Simulation summary

Fe3Si (Fm-3m, No. 225) by optB86b-vdW → bulk modulus 220 GPa
HfWO4 (P4/nmm, No. 129), +1% biaxial strain in the (001) plane by LDA → density of states within about 0.4 eV of the Fermi level 0.674 states/eV per atom